DFT results

compound; space group; case; method; remark; result; expt.
Zr2NiSi3; Fmmm; neutral Zr vacancy (next to 2 Ni and 10 Si), 24-atom cell; r2SCAN+rVV10; -; electronic DOS in a window of about ±0.4 eV centered on the Fermi energy 0.352 states/eV per atom; -
TiS2; -; bismuth on the titanium site (Bi_Ti) in a sheet, 1 in 12; TASK; -; work function 6.36 eV; -
MoRu3Al2 (110); P4/mmm; 8.4 Å film; HSE; doubtful: it includes the strain energy of another functional's geometry; specific surface energy 2.63 J/m²; -
WMoRu4Ir2; Amm2; neutral ruthenium antisite on the iridium site (Ru_Ir), 32-atom cell; r2SCAN+SOC; -; electronic DOS in a window of about ±0.4 eV centered on the Fermi energy 0.711 states/eV per atom; -
HfTi2C2; R-3m; (11-20) surface, 7.9 Å film; r2SCAN+SOC; -; work function 3.25 eV; -
Cu5ZnO8; F-43m; neutral oxygen vacancy defect (Vac_O) (next to 4 Cu), 28-atom cell; N12; -; "electronic DOS in a window of about ±0.4 eV centered on the Fermi energy 0.615 states/eV per atom; degree of spin polarisation around EF 9.58 %; net spin magnetic moment per cell 8.982 μ_B; largest single-site spin moment (m_max) 0.688 μ_B"; -
Ag2CO3; P-6; germanium on the carbon site (Ge_C) (site 3 of 3), 1 in 6; DD-r2SCANH; -; "calculated maximum bandgap in the neighbourhood of the Fermi energy 2.740 eV; calculated E_gap (HOMO-LUMO) 2.740 eV"; undoped Ag2CO3 (monoclinic, P21/m): band gap 2.5 eV
Ba8Ca (100); I4/mmm; 6.4 Å film; r²SCAN; -; calculated Eg 0.00 eV; -
NiAg2Al4; I4mm; neutral Ni-on-Ag antisite (site 2 of 2), 35-atom cell, from the pure elements; HSE; doubtful: it includes the strain energy of another functional's geometry; formation energy E_f -0.83 eV; -
CaZn2AlSi (100); I-4m2; 10.0 Å film; r²SCAN; -; specific surface energy 0.97 J/m²; -
FeCo2Ga; Fm-3m; Al substituting for Ga, 1 in 8; BEEF-vdW; doubtful: it includes the strain energy of another functional's geometry; substitution energy -0.56 eV; -
Hf4CuZn3; P4/mmm; (110) surface, 6.8 Å film; HSE; -; calculated Eg 0.00 eV; -